{"compound": "Ac2Ag2In intermetallic", "space_group": "Cmmm", "method": "r2SCAN", "CIELAB lightness L*": 79, "color coordinate a*": -1, "CIE b*": -1, "C*": 1}
{"compound": "CHf3P", "space_group": "Cmcm", "method": "r2SCAN", "DOS at EF with SOC [per eV per atom]": 0.35, "SOC-corrected cohesive energy [eV/atom]": 6.95}